When ordered Ge0.25Si0.75 (Cmcm, No. 63) (-2.25% biaxial strain in the (001) plane) is calculated with evGW@r²SCAN, the theoretical E_gap is 0.74 eV. We ran MS2 on AlInSiS (Cc) (remark: doubtful: it includes the strain energy of another functional's geometry) and found that its E_f is -0.31 eV atom⁻¹. We ran PET-MAD-S 1.6 (machine-learned potential) on stannite Ag2ZnGeS4 (remark: without LO-TO splitting) and found that its highest Γ-point phonon frequency is 359 cm-1. We ran r²SCAN on CdCN2 (R-3m, No. 166) and found that its near-Fermi-level density of states (DOS, window half-width ≈ 0.2 eV) is 0.135 states/eV per atom. When Sn4AsI2Br3 (C2/m, No. 12) is calculated with r²SCAN, the E_f is -0.59 eV atom⁻¹. We ran HSE06 on MgCdZn2Se2S2 (C2, No. 5) (-2.25% biaxial strain in the (001) plane) and found that its volume per atom is 23.1 Å³/atom. We ran LDA on Ba2Cu3AgO4 (C2/m, No. 12) and found that its theoretical E_gap is 1.51 eV. When MgSc2SnN4 (I-42m, No. 121) is calculated with HSE06, the volume per atom is 14.2 Å³/atom. We ran LDA on PtAlSn (F-43m, No. 216) and found that its bulk modulus K is 134 GPa. When PdPt2Se6 (R-3) is calculated with r²SCAN+rVV10, the near-Fermi-level density of states (DOS, window half-width ≈ 0.4 eV) is 0.310 states/eV per atom, the highest Γ-point phonon frequency of the simulation cell is 233.6 cm-1 and the PdSe2–PtSe2 mixing energy (P-3m1 endmembers as reference) is 4.932 meV atom⁻¹. When HgCd3O4 (Pmmm) (+1.5% uniaxial strain along [010]) is calculated with PBEsol, the volume per atom is 13.3 Å³/atom. When CdSbO2I (P21/m, No. 11) is calculated with PBEsol, the direction-averaged hole mass mh (harmonic mean) is 0.829 mₑ, the Voigt–Reuss–Hill shear modulus is 15.98 GPa, the E_VRH is 43.90 GPa, the ν_VRH is 0.374 and the longitudinal wave velocity of the polycrystalline aggregate is 3.522 km/s.